Simulation summary

With HSE06, we obtain for Fe4As3PSe4 in P1 a harmonic average of the effective mass of holes over crystal directions of 0.888 m_0 and a mixing energy relative to FePSe and FeAsSe in the P21/c structure of 8.276 meV per atom. With MS-B86bl, we obtain for In substituting for Pd in Rh7Pd in Fm-3m (1 in 4) a density of states within about 0.4 eV of the Fermi energy of 1.393 states/eV per atom.